Simulation summary

HISS predicts that an O vacancy with added S near the interface of amorphous Al2O3 on amorphous InGaZn4O7 (0.2 Å into the amorphous Al2O3 from interface 1) (remark: one site in one model; shallow levels aren't counted; includes a wider rearrangement of the stack) has a stable charge state q at EF = EV (amorphous InGaZn4O7) of 4 e and a most stable charge state when EF lies at the CBM of a-InGaZn4O7 of 0.00 e.